DFT results

[r²SCAN with a full core hole] a-InGaZnO4 at a low density of 5.53 g/cm³, O atom (neighbours Zn at 2.00 Å (which has 4 O), Zn at 2.00 Å (4 O), Zn at 2.06 Å (4 O), Zn at 2.15 Å (4 O), Zn at 2.31 Å (4 O)), defect-free, melt-quenched sample 4, broadened by 1 eV, energy scale aligned to the experimental peak of ZnO (remark: not checked against measurements; a learned potential made the glass): cross section at the 1st of 3 maxima in the O K-edge NEXAFS spectrum = 1.36 Mb, σ_abs at O K-edge peak 2 of 3 = 1.00 Mb, absolute height of the 3rd of 3 oxygen K-edge absorption peaks = 0.69 Mb